First-principles data

crystal & space group & case & experiment & theory & remark & effective mass of electrons [m_0] \\
\hline
rhombohedral TiHf2S3Se3 & R3 & - & - & HSE06 & - & 0.60 \\
orthorhombic InAlS2Se & Cmc21 & - & - & LDA & - & 0.23 \\
orthorhombic HfO2 & Pca21 & -0.75% uniaxial strain along [001] & - & PBEsol & - & 1.82 \\
InGaS2 & P3m1 & on the lattice of InGaSe2 & - & HSEsol & - & 0.21 \\
tetragonal AgGeSeF & P4/nmm & - & - & PBEsol & doubtful & 0.60 \\
monoclinic C4H11NO2 & P21/c & at 3 GPa & - & HSE06+D3(BJ) & - & 1.16 \\
hollandite TiO2 & I4/m & - & TiO2 (anatase, I41/amd): electron mass 1 m_e (single crystal) & r2SCAN & - & 1.63 \\
monoclinic SrAuO2 & C2/m & -1.5% uniaxial strain along [010], other dimensions held & - & HSE06 & - & 0.52 \\